{"compound": "dried amorphous SiO2, with strained, exposed Si and 1.4 free OH per nm²", "system": "reaction O-H* + SiMe3(NMe2) → O-SiMe3* + HNMe2 (SiMe3(NMe2) = (dimethylamino)trimethylsilane), 1.45 nm² cell, gas at 10 Pa", "method": "transition-state theory on rev-vdW-DF2//r²SCAN+rVV10", "remark": "this method missed its lab check on sticking probabilities; one patch of a glass that a learned potential made; the slab has a lower form; with estimated vibrations", "decadic logarithm of the rate coefficient in s⁻¹ for reaction out of the adsorbed state at 250 °C": 2.2}
{"compound": "amorphous In-Ga-Zn oxide (In:Ga:Zn = 1:4:1)", "system": "Ga atom (bonded to 5 O; 3.99 Å from the defect) at interstitial H (charge +1; as a hydroxyl; nearest metals Ga at 2.3 Å, Zn at 2.5 Å, Ga at 2.5 Å, Ga at 2.5 Å and Zn at 2.8 Å)", "method": "HSE06 on r²SCAN geometries", "remark": "such values missed their lab check; a learned potential made the glass", "nuclear quadrupole coupling constant C_Q of ⁷¹Ga [MHz]": -17.6}